We ran r²SCAN on the (113) face of AlCuFe4S8 (P-4, no. 81) and found that its surface energy γ is 0.64 J/m2. When ORb5 (P-6, no. 174) is calculated with optB86b-vdW, the formation energy is -0.56 eV atom⁻¹. We ran r2SCAN+rVV10 on HfZrO4 (P-4m2) and found that its D_calc is 8.33 g/cc, its signed distance to the hull of all other phases (positive above) is 32 meV/atom and its atomisation energy per atom is 7.81 eV atom⁻¹. When Ru3AlB2 (Pmm2) (spin-orbit: if heavy) is calculated with r2SCAN with the coupling to phonons, the linear specific heat coefficient γel (r2SCAN, incl. any SOC correction) is 4.99 mJ/(mol K²). When Ga2S (P63/mmc) is calculated with r2SCAN+rVV10, the formation energy is -0.20 eV atom⁻¹. When Ba2O3Sr (Immm, no. 71) is calculated with Boltzmann equation in r2SCAN, the wave-like tunneling fraction of the lattice thermal conductivity at 300 K from the Boltzmann transport equation with r2SCAN is 11.21 %, the κL anisotropy (max/min) at 300 K from the r²SCAN phonon BTE is 1.21, the minimum over directions of the r2SCAN lattice thermal conductivity (LTC) at 300 K is 2.50 W/m·K, the mean phonon Γ/ω at 300 K (r2SCAN BTE) is 7.70 % and the isotropic average of the lattice thermal conductivity tensor at 300 K (Boltzmann transport, r2SCAN meta-GGA) is 2.71 W/m·K. We ran HSE06+D3 on WSi2 (P63/mmc) and found that its magnetization M is 0.00 μ_B/atom. We ran r²SCAN on GaP3N6 (P1) and found that its computed electronic band gap is 4.26 eV.